## α-cristobalite SiO2(101) with 4.9 single silanols per nm², band of the symmetric C-H stretch of CH3 bonded to N (5 modes per cell) at the reacting site after the step La-O-H* + Hf(NMe2)4 → La-O-Hf(NMe2)3* + HNMe2 (earlier: LaCp3 binds at O-H and loses Cp as CpH, then H2O replaces the grafted group's Cp with OH, releasing CpH (twice)), 1.6 nm² cell
DFT (PBEsol) results
remark: not checked against measurements; another conformer than in r2SCAN+rVV10; other bonds also changed, which the equation doesn't show; the product may have lower forms; rough, from few k-points
in-plane IR intensity per cell (x + y): 480 km/mol